DFT results

| Crystal | Symmetry | System | Theory | Remark | Result |
|---|---|---|---|---|---|
| (111)-oriented Cu3Au-type Pt₃Ti surface | - | 11.3 Å film | DFT (PBEsol) | - | E_surf 2.0 J/m^2 |
| (0001)-oriented corundum-type O₃Ti₂ surface | R3̄c | 9.3 Å film | DFT (PBEsol) | - | E_surf 1.8 J/m^2 |
| (0001)-oriented GeSi surface | P6̄m2 | 12.9 Å film, hydrogen-capped | DFT (r2SCAN) | - | IP 4.5 eV |
| TaNbV2P4 | Cm | - | SevenNet-l3i5 (machine-learned potential) | - | G_Hill 78.23 GPa; E_VRH 202.8 GPa; max. Γ phonon freq. (computed cell) 380.1 cm-1; energy of mixing ΔE_mix (reference states: TaNb₃P₄ and TaV₃P₄, both in space group Cm) 47.49 meV per atom |
| (001)-oriented CoFe₂Pt surface | Cmcm | 4.1 Å film | DFT (PBEsol) | - | E_surf 2.1 J/m^2 |
| Co₅Mg₁₂Ni | C222 | - | DFT (PBEsol) | - | DOS within ~0.4 eV of E_F 0.672 states/eV per atom; spin polarization near E_F -29.64 %; largest local magnetic moment (spin contribution) 1.091 μB; energy of mixing ΔE_mix (reference states: Mg₂Ni and Mg₂Co, both in space group P6222) 6.372 meV per atom |
| CdO₂Zn | R3m | - | SevenNet-l3i5 (machine-learned potential) | - | bulk elastic modulus 111 GPa |
| (010)-oriented NbO₄W surface | Cmmm | 14.1 Å film | DFT (PBEsol) | - | average nearest-neighbor distance 1.963 Å; slab thickness between the outermost nuclei 13.73 Å; shortest interatomic distance 1.867 Å |
| Cr₃Ge₂ | P6̄m2 | - | DFT (r2SCAN) | - | unit-cell edge length a 4.050 Å; unit-cell edge length c 4.815 Å |
| (100)-oriented C₆Nb₃TaV₂ surface | C2/m | 13.8 Å film | DFT (r2SCAN) | - | DOS within ~0.2 eV of E_F 0.426 states/eV per atom |
| Hf₄O₁₆Si₂SnTi | P4̄m2 | - | DFT (PBE) | - | electron band mass 0.74 m0 |
| delafossite CuLaO₂ | R3̄m | Zn_Cu, 12.5% Zn | PW91 | doubtful: a missing or small moment may come from starting with too little spin, or none | theoretical maximum gap around the Fermi energy 2.268 eV; theoretical energy separation between the highest filled and lowest empty states 0.000 eV |
| (100)-oriented MoNi₄W surface | C2/m | 3.8 Å film | DFT (PBEsol) | - | E_surf 3.0 J/m^2 |
| Cd2HgS2Se | Cm | (010) surface, 6.2 Å film | DFT (PBE) | - | EA 4.1 eV |
| Y2O2Se | I4/mmm | - | DFT (PBEsol) | - | ⟨ε_∞⟩ 6.309; polarization-averaged long-wavelength refractive index 2.512; signed birefringence (n_ε − n_ω) -0.298 |
| AlGa₃In₄N₈ | P4̄ | - | DFT (PBE) | - | electron band mass 0.07 m0 |